DFT results

| Compound | Space group | System | Functional | Mean distance to the nearest neighbour [Å] | Distance between the film's outermost nuclei [Å] | Shortest distance between two atoms [Å] |
|---|---|---|---|---|---|---|
| cubic YFeF6 (001) surface | Fm-3m | d_slab = 4.1 Å | HSE06 | 1.952 | 3.618 | 1.809 |